According to DFT (PBE), InAlO3 [C2/m] (remark: doubtful: it includes the strain energy of another functional's geometry) has an energy of formation of -2.13 eV/atom.

According to MACE-MPA-0 (machine-learned potential), rhombohedral Li2NbOsO6 [R-3] has an energy of formation of -2.02 eV/atom.